Compound	Space group	Method	Result
Sr2Pd2Ga3	C2/m	r²SCAN	modulus of the palladium nuclear quadrupole coupling e²Qq/h 141 MHz; highest Pd NQR frequency 39.9 MHz
Ga3PtLa4	Pmm2, no. 25	r²SCAN	electronic density of states N(EF) with SO coupling 0.82 per eV per atom
LaYCuZn	F-43m	r²SCAN	copper 3d occupation number per atom 9.7; mean energy of the filled copper 3d states measured from the Fermi level -2.97 eV; zinc 3d occupation number per atom 9.9; mean energy of the filled zinc 3d states measured from the Fermi level -7.29 eV
InMnLiBr4	P2_1/m, no. 11	HSE	calculated smallest valence-to-conduction band separation at the same k-point 4.16 eV
Ag3YP2S8	C2/c, no. 15	r2SCAN shifted to the HSE06 gap	static index of refraction (electronic only) 2.38; clamped-ion dielectric permittivity ε(∞) 5.68; RI at 589 nm 2.50; long-wavelength Δn 0.064; Δn(589 nm) 0.086; Abbe no. 15
InPdY2	P4/mmm, no. 123	r²SCAN	imaginary dielectric function ε2 (interband only) at 0.5 eV 47; imaginary dielectric function ε2 (interband only) at 0.75 eV 24; imaginary dielectric function ε2 (interband only) at 1 eV 14; imaginary dielectric function ε2 (interband only) at 1.25 eV 12; imaginary dielectric function ε2 (interband only) at 1.5 eV 13; imaginary dielectric function ε2 (interband only) at 2 eV 11
alpha-Zn3BO7P	-	r²SCAN	bulk-to-shear modulus ratio 2.74; compressional wave velocity 5.90 km s⁻¹; transverse acoustic velocity 2.92 km s⁻¹; Debye sound velocity vD 3.28 km s⁻¹; characteristic Debye temperature Θ 440 K; κ_min 1.3 W/(m·K)
AuY4AsTe2	P2/m, no. 10	r2SCAN+rVV10	electric field gradient (EFG) Vzz at arsenic nuclei 1.34 ×10²¹ V/m²; EFG asymmetry parameter η at the As site 0.04; modulus of the arsenic nuclear quadrupole coupling e²Qq/h 10.1 MHz; highest As NQR frequency 5.04 MHz
AgCuHgSnS4	I-4	GW (G0W0@HSE06)	renormalisation factor Z at the valence-band maximum 0.73; quasiparticle weight at the conduction band minimum 0.77
SrI2O6	P-1, no. 2	r2SCAN+SOC	valence-band spin splitting Δv 0.00 meV; valence-band spin-splitting strength αv 0.00 eV Å; spin splitting of the conduction band 0.00 meV; coefficient α of the linear-in-k spin splitting in the conduction band 0.00 eV Å
Tm4Si2O7S3	I41/amd	r²SCAN	ab-plane effective electron mass 1.6 m0; c-axis electron effective mass 0.92 m0
NbZrSb	Pnma, no. 62	r²SCAN	average Bader volume of Zr 16.6 Å³; average Bader volume of Nb 19.0 Å³; average Bader volume of Sb 27.3 Å³
C9H11ClN4	P-1, no. 2	HSE	calculated band-gap energy 4.0 eV
Mg2GeO4	Fd-3m	r²SCAN	average Bader volume of Mg 4.4 Å³; average Bader volume of Ge 7.7 Å³; average Bader volume of O 13.4 Å³
Ca2KRbAs2	P4mm, no. 99	r2SCAN+rVV10	me* 0.28 m0
YbB2C	P4_2/mbc, no. 135	r²SCAN	partial DOS of Yb 5d states at EF per eV and Yb atom 0.17; partial DOS of Yb 4f states at EF per eV and Yb atom 1.11; partial DOS of B 2p states at EF per eV and B atom 0.10; partial DOS of C 2p states at EF per eV and C atom 0.091
In2LaBa2Sb4	C2/m, no. 12	r2SCAN+rVV10	absorption cross section per particle volume (C_abs/V) for a small sphere immersed in water, 400 to 700 nm 9.7 μm²/μm³; absorption cross section per particle volume (C_abs/V) for a small sphere immersed in water, 700 to 1350 nm 4.5 μm²/μm³
Ca2Ni9Ga	Cmmm	r²SCAN	logarithmic volume derivative of the magnetic moment 1.73; bulk modulus 134 GPa
Cu2BaSe2	P-3m1, no. 164	r²SCAN	electric field gradient (EFG) Vzz at barium nuclei -6.92 ×10²¹ V/m²; EFG asymmetry parameter η at the Ba site 0.00; modulus of the barium nuclear quadrupole coupling e²Qq/h 39.5 MHz; highest Ba NQR frequency 19.7 MHz; electric field gradient (EFG) Vzz at copper nuclei 1.49 ×10²¹ V/m²; EFG asymmetry parameter η at the Cu site 0.00
InNiLa	Pnma, no. 62	r²SCAN	mean imaginary dielectric constant ε₂ due to interband transitions at wavelengths of 800 to 2500 nm 39
TlNpGeO5	C2/c	r²SCAN	magnetization M 0.0 μ_B/atom
SnRbFrO3	C2/c, no. 15	HSE	calculated band-gap energy 3.4 eV
VAgNa4Cl8	Cmmm, no. 65	r2SCAN+U+rVV10	c-axis hole mass mh,c 0.87 m0; hole eff. mass (b direction) 41 m0
Cu2PdBa	R3m, no. 160	r²SCAN	unscreened free-carrier plasma energy ħω_p 4.93 eV; lowest of the three principal unscreened plasma energies 3.08 eV; position of the lowest plasmon resonance 6.56 eV; plasmonic quality factor −ε1/ε2 at 633 nm 0.26; solar-weighted absorptance of an optically thick sample 44 %; daylight transmittance of a 10 nm film 41 %
Pt2CaSi2	P4/nmm, no. 129	r²SCAN	mean Bader charge on calcium atoms 1.43 e; mean Bader charge on platinum atoms -1.66 e; mean Bader charge on silicon atoms 0.94 e
Ru5Zr2B2Sb	P4/mbm, no. 127	r²SCAN	volume per atom 14 Å³ per atom
pyrochlore Ru2Ca2O7	-	r²SCAN	mean Bader charge on calcium atoms 1.60 e; mean Bader charge on ruthenium atoms 2.18 e; mean Bader charge on oxygen atoms -1.08 e
NaTc12Br25	P-1	r2SCAN+rVV10	technetium 4d occupation number per atom 5.8; centroid of the occupied Tc 4d PDOS (E_VBM = 0) -2.99 eV; bromine 4p occupation number per atom 5.3; centroid of the occupied Br 4p PDOS (E_VBM = 0) -2.67 eV
AlZnCe3S7	P6_3, no. 173	r²SCAN	sulfur 3p occupation number per atom 4.7; centroid of the occupied S 3p PDOS (E_VBM = 0) -3.12 eV
CrMgON	P4/mmm, no. 123	r²SCAN	formation energy from the elements -1.5 eV per atom
NiLaBaSe3	Cmcm, no. 63	HSE	calculated band-gap energy 1.4 eV
ScMgRh	Pnma	r²SCAN	real relative permittivity (n² − k²) at 633 nm -4.7; Im(ε) at 633 nm 21